Computed values

r²SCAN+rVV10 gives 4-atom Pd nucleus on an Ir(111) substrate (lowest-energy flat-lying configuration) a shortest Pd-Pd distance within the cluster of 2.77 Å, a shortest distance to a surface Ir atom of 2.62 Å, a net Bader charge on the cluster of -0.01 e, a net Hirshfeld spin moment on the cluster of 0.0 μB and an adhesion energy against the free cluster frozen in this shape (positive if bound) of 11.22 eV.

r²SCAN+rVV10 gives a 2-atom Pd cluster on β-Si3N4(10-10) with 4.5 NH2 and 4.5 NH per nm² (lowest flat-lying form) a shortest Pd-Pd distance within the cluster of 2.68 Å, a shortest distance to a surface N atom of 2.16 Å, a net Bader charge on the cluster of -0.19 e, a net Hirshfeld spin moment on the cluster of 0.0 μB and an adhesion energy against the free cluster frozen in this shape (positive if bound) of 2.88 eV.